Compound & Space group & System & Theory & Electron affinity [eV] \\
\hline
MgSi16O32 & P2/m & (001) surface, ending in 2 O over Si2O, Si2O and 2 O, from the bulk band edges & r2SCAN meta-GGA & 1.55 \\
alpha-CsCl & #221 & (110) face, terminated by CsCl over CsCl, from the bulk band edges & HSE06 hybrid DFT & -0.03 \\
lithium tin sulfide (Li2SnS3) & #15 & (13-3) face, terminated by Li2SnS3 over Li2SnS3, from the bulk band edges & r2SCAN meta-GGA & 4.27 \\
S1 Se1 Si1 & #46 & (010) face, terminated by Se over S, from the bulk band edges & r2SCAN+rVV10 & 3.60 \\